{"formula": "SiGe", "sg": "Iba2", "case": "(100) surface, 13.5 Å film, hydrogen-capped", "xc": "r2SCAN+rVV10", "remark": "doubtful: it includes the strain energy of another functional's geometry", "surface energy relative to the bulk and H2 molecules [J/m²]": 0.280}